| formula | symmetry | case | method | remark | result |
|---|---|---|---|---|---|
| SiO2-capped Si0.75Ge0.25(110) pseudomorphically strained to silicon | - | added P atom (bonded to 2 O at 1.61 to 1.62 Å and 1 Si at 2.34 Å; 1.5 Å into the amorphous SiO2 from the interface) at a Si dangling bond (backed by two O and one Si) with P in place of the Si (charge 0; 1.5 Å into the amorphous SiO2 from the interface) in a stack | r²SCAN ΔSCF on HSE06 geometries | atoms' shifts narrowly missed their lab check; one small model of the interface | core-level P 2p3/2 binding energy (from the valence band maximum of Si0.75Ge0.25, calibrated to one measured line) 131.34 eV |
| initially clean Cu(111) with 6.1 N atoms added per nm² | - | recoil ejection of CuN from the surface, kick along the outward normal to the group CuN as a whole with ligands that it shared with its neighbours, which has 5 Cu-Cu, 1 Cu-N and 3 N-Cu bonds to the surface and whose Cu is outermost, 0.66 nm² cell at 0 K | PBEsol on r²SCAN geometries | the same calculation in r2SCAN missed its lab check on differences between elements' cohesive energies | frozen-atom removal energy (to take neutral CuN far away with every atom frozen) 7.80 eV |
| amorphous 2:3:1 indium-gallium-zinc oxide | - | Ga atom (bonded to 5 O at 1.83 to 2.20 Å), quenched structure 8, no defects | r2SCAN meta-GGA | such values missed their lab check; a learned potential made the glass; the sign means little, as η is near 1 | quadrupole coupling C_Q of ⁷¹Ga -13.3 MHz; field-gradient asymmetry η 0.97 |
| interstitial Zn in amorphous Ga2O3 | - | charge: +2, configurational average over supercells | r2SCAN meta-GGA | a learned potential made the glass | Bader charge of Zn (at the transition state of migration) 1.28 e; net spin moment (at the transition state of migration) 0.0 μB; distance from Zn to its nearest atom (at the transition state of migration) 1.86 Å; strain energy of the glass (at the transition state of migration) 4.19 eV |
| gas-phase reaction HfCp2Cl2 + cyclo[CH2SiH2CH2SiH2] → Hf(CH2SiH2CH2SiH2Cl)Cp2Cl | - | second reactant: a molecular model of a carbosilane ring of two Si; surface modeled: a low-k organosilicate | transition-state theory with Eckart tunneling on r²SCAN-D4//ωB97X-D3(BJ) | not checked against measurements; another of the model's groups binds in the highest saddle, which may lie too low | log10 of the rate constant in cm³ molecule⁻¹ s⁻¹ (100 °C, high-pressure limit) -35.1; log10 of the rate constant in cm³ molecule⁻¹ s⁻¹ (200 °C, high-pressure limit) -31.1; log10 of the rate constant in cm³ molecule⁻¹ s⁻¹ (300 °C, high-pressure limit) -28.5; log10 of the rate constant in cm³ molecule⁻¹ s⁻¹ (400 °C, high-pressure limit) -26.6 |
| sinoite (disilicon dinitride oxide) | - | phosphorus-aluminum pair (P_Si–Al_Si), charge -1, spin 1/2, about C1 symmetry, nucleus: N with 2 Si at 1.69 to 1.70 Å and 1 P at 1.89 Å, 1.89 Å from the atom with the most spin | HSE06 hybrid DFT | this charge is never the stable one | net p spin on the atom (in its PAW sphere) 0.131 electrons |
| amorphous ternary oxide containing indium and zinc in a mole ratio of 5 to 1 | - | O atom (bonded to 4 In; 2.53 Å from the defect) at an O vacancy holding two H (charge 0; as two H on metals; the missing O was bonded to 3 In; nearest metals In at 2.0 Å, In at 2.3 Å, In at 2.5 Å, Zn at 2.9 Å and In at 3.4 Å) | r2SCAN meta-GGA | not checked against measurements; a learned potential made the glass; with the core hole its sign may differ | initial-state O 1s binding-energy shift (relative to its element's mean in the defect-free film) 0.01 eV; initial-state O 1s binding-energy shift (relative to the same atom without the defect) -0.47 eV |
| halite-structure MgO with 2 Li on the Mg sublattice and 2 F on the O sublattice, 16 formula units per cell | - | lowest arrangement found, stress-free, space group Fmmm | r²SCAN+rVV10 | not checked against measurements | share of O in the valence band edge 0.97; share of Mg in the conduction band edge 0.45; share of O in the conduction band edge 0.43; share of F in the conduction band edge 0.06; share of Li in the conduction band edge 0.06 |
| ferroelectric Pca2_1 Hf0.5Zr0.5O2(001) film sandwiched between Ti-terminated TiN(111) electrodes under short-circuit conditions | - | 8 cation planes thick, ordered alloy, rock-salt TiN strained to fit the film, abrupt single-domain model, polarization counted from cubic fluorite, with 1/2 O added and 1/2 H added for each outermost cation at its top interface, polarized away from the top interface | TASK on r²SCAN+rVV10 geometries | not checked against measurements; the film became distorted at an interface; the reference film became distorted at an interface | shift of the top interface's electron barrier from the stoichiometric interface's -0.17 eV |
| IrAl3 | P6_3/mmc | freestanding NW (wire axis ∥ [0001], D = 0.63 nm), Al12Ir4 per period, 16 atoms in total | RPBE on rescaled r²SCAN geometries | partly reconstructed from the ideal cut | calculated band gap 0.07 eV |
| amorphous Na2Si2O5 | - | reaction Na-O + NH3 → Na-NH2 + H-O of one molecule with one Na-O bond, at one 2.28 Å bond picked as typical, with the attacked Na bonded to 5 O, and the leaving O to 1 Si and 3 Na at angles of 86°, 99° and 134° to the bond | r²SCAN+rVV10 | this method missed its lab check on reaction energies; a learned potential made the glass; other bonds change too; the search is unsure in glasses with a metal; includes a lasting rearrangement of the glass | reaction energy (from the free gas and the empty glass, negative if favourable) 1.49 eV |
| amorphous 2:1:3 indium-gallium-zinc oxide | - | O atom (bonded to 1 In, 1 Ga and 1 Zn; 2.83 Å from the defect) at interstitial H (charge -1; as H on metal; nearest metals In at 1.8 Å, Ga at 1.9 Å, Zn at 2.5 Å, Zn at 3.2 Å and In at 3.3 Å) | HSE06 on r²SCAN geometries | such values missed their lab check; a learned potential made the glass; usually not the lowest form at this charge; includes a lasting rearrangement of the glass | quadrupole coupling C_Q of ¹⁷O 4.49 MHz |
| SiH2Cl2 adsorbed on Pt(111), with a quarter layer of O in fcc hollows (2×2) | - | coverage 0.94 per nm², intact | rev-vdW-DF2 | not checked against measurements; at best metastable, as a reacted form is lower in r2SCAN+rVV10 | adsorption energy (negative if bound) -0.59 eV |
| wurtzite-type AlN with calcium substituted on 8.33% and hafnium on 8.33% of the cation sites | - | (0001) thin film, in-plane biaxial strain -2%, one Al40Ca4Hf4N48 quasirandom supercell, homogeneous ferroelectric switching along the path through the planar h-BN-like configuration | DFT (PBEsol) | the same calculation in r2SCAN+rVV10 missed its lab check; real films switch at far lower fields | intrinsic coercive field from the path's steepest slope (forward) 37.4 MV/cm; intrinsic coercive field from the path's steepest slope (backward) 35.7 MV/cm |
| diamond (carbon) | - | beryllium–vacancy pair (Va_C–Be_C), charge -1, spin 1/2, about Cs symmetry, nucleus: C with 4 C at 1.51 to 1.55 Å, 1.51 Å from the atom with the most spin | r²SCAN on HSE06 geometries | - | net spin on the atom (in its Voronoi cell) -0.006 electrons |
| hydrogen adatom on Si-terminated TaSi2(10-12) bearing 13.8 preadsorbed hydrogen atoms per square nanometre | - | simulation cell of 1.53 nm² in the surface plane | RPBE//rev-vdW-DF2 | the same calculation in rev-vdW-DF2 missed its lab check on clean surfaces; the surface itself rearranges | formation energy (against H2(g)) 0.04 eV; change in adsorption energy from the clean surface (positive if weaker) 0.26 eV |
| bare β-Si3N4(0001) | - | C atom (in C3H7O; bonded to 3 H and C; C-C 1.52 Å) of reacted iPrOH (split into C3H7O (on Si) and H (on N)), coverage 0.67 per nm² | r²SCAN ΔSCF on r²SCAN+rVV10 geometries | not checked against measurements; the surface is metastable, as it has a lower form; other products may be lower | core-level C 1s binding-energy shift (relative to C bonded to 3 H and C in gaseous iPrOH, a mean over 2 such atoms) -0.57 eV; initial-state part of the C 1s shift (relative to C bonded to 3 H and C in gaseous iPrOH, a mean over 2 such atoms) 0.38 eV; final-state (screening) part of the C 1s shift (relative to C bonded to 3 H and C in gaseous iPrOH, a mean over 2 such atoms) -0.95 eV |
| regular Si-Ge bond near the interface of SiO2 on Ge(001) | - | 0.2 Å into the amorphous SiO2 from interface 2, total charge 0, reaction: Si-Ge + H2O → Si-OH + H-Ge | r²SCAN + transition-state theory with a kT/h prefactor | one path at one site in one model; not checked against measurements | log10 of the zero-point-corrected forward rate per second (at 125 °C) 2.0; log10 of the zero-point-corrected forward rate per second (at 400 °C) 6.7; log10 of the zero-point-corrected reverse rate per second (at 125 °C) 0.2; log10 of the zero-point-corrected reverse rate per second (at 400 °C) 5.6 |
| bare θ-TaN(0001), ending in Ta | - | surface Ta atom (bonded to 3 N, and to Mo of the adsorbate; level with the adsorbate-free surface's top heavy atom) beside reacted MoCl5 (split into Cl2Mo (on Ta) and 3 × Cl (on Ta)), adsorbate coverage of 1.12 per nm² | PBEsol ΔSCF on r²SCAN+rVV10 geometries | its lab check passed, but had no case like this; the surface is metastable, as it has a lower form; its calibration, in a metal, may not carry over; other products may be lower | core-level Ta 4f7/2 binding energy (from the Fermi level, calibrated to one measured line) 22.22 eV |
| gaseous TaO(NH2)3 | - | name: triamidooxotantalum | binary-encounter-Bethe (BEB) theory on G0W0 levels//ωB97X-D3(BJ) | not checked against measurements | electron-impact ionization rate coefficient (Maxwellian electrons, kT = 2 eV) 4.3e-16 m³/s; electron-impact ionization rate coefficient (Maxwellian electrons, kT = 3 eV) 3.4e-15 m³/s; electron-impact ionization rate coefficient (Maxwellian electrons, kT = 5 eV) 2.1e-14 m³/s; electron-impact ionization rate coefficient (Maxwellian electrons, kT = 10 eV) 1.1e-13 m³/s |
| reaction Rh(acac)(cod)* → Rh(acac)* + cod* on Rh(111) precovered with 10.2 H per nm² | - | 1.57 nm² cell, acac: acetylacetonate, cod: 1,5-cyclooctadiene | RPBE//rev-vdW-DF2 | only an estimate, as no saddle converged; the reactant is unbound in this method, so this means little | activation barrier from the adsorbed reactant 1.39 eV |
| Ga on Al's site near the interface of amorphous Al2O3 on amorphous InGaZnO4 | - | 1.3 Å into the amorphous Al2O3 from interface 2, at a site bonded to 4 O | TASK | one site in one model; shallow levels aren't counted | stable charge across the gap of amorphous InGaZnO4 0.00 e |
| sapphire (aluminium oxide) | - | zirconium-gallium pair (Zr_Al–Ga_Al), charge -1, atom: O with 2 Al at 1.77 Å and 1 Zr at 2.05 Å, 2.1 Å from the defect | r²SCAN ΔSCF | such values missed their lab check | core-level O 1s binding-energy shift (relative to the perfect crystal) -1.67 eV; initial-state part of the O 1s shift (relative to the perfect crystal) -1.31 eV; final-state (screening) part of the O 1s shift (relative to the perfect crystal) -0.36 eV |
| amorphous ternary oxide containing indium and gallium in a mole ratio of 1 to 5 | - | Ga atom (bonded to 4 O; to 5 O without the defect; 2.36 Å from the defect) at an O vacancy with one H 2.9 Å away (charge -1; as H on metal; the missing O was bonded to 4 Ga; the metals nearest to the vacant site are Ga at 1.4 Å, Ga at 1.5 Å, Ga at 2.4 Å, Ga at 3.5 Å and Ga at 3.8 Å) | r2SCAN meta-GGA | such values missed their lab check; a learned potential made the glass; metals trap two of the electrons, and in HSE06 such forms are almost never as stable as charge +1 | quadrupole coupling C_Q of ⁷¹Ga -15.7 MHz; field-gradient asymmetry η 0.09 |